Compound, Symmetry, Method, Re(ε) at 633 nm, Im(ε) at 633 nm
Y5RhGa2, Pbam, r²SCAN, -2.0, 19
IrBi2, Pnnm, r2SCAN+rVV10, 12, 19
Mg2Pd8Sb, C2/m, r²SCAN, -7.2, 18
HfTiInC, P-6m2, r²SCAN, 5.7, 18
CaPdAu2, P4/mmm, r²SCAN, -9.1, 10
Ag2ZnAl2, C2/c, r²SCAN, -12, 39
Pd2ZrSe3, P21/m, r2SCAN+rVV10, 6.6, 5.3
LiHg2I, Cmcm, r2SCAN+rVV10, -0.43, 15
Eu3Rh2B2N3, I4/mmm, r²SCAN, -0.48, 12
Sc2PdGa8, P4/mmm, r²SCAN, -3.1, 32
Sr2NiB10, Pbam, r²SCAN, 8.1, 18
Y2Pd2Zn15, R-3m, r²SCAN, -7.9, 14